Calculated properties

RPBE//rev-vdW-DF2 predicts that the reaction Ru(hfac)2(CO)2* → Ru(hfac)2(CO)* + CO* on Ru(0001) precovered with 15.7 Zn per nm² (1.59 nm² cell, hfac: hexafluoroacetylacetonate) has a TS energy vs. gas-phase reactant of 3.11 eV.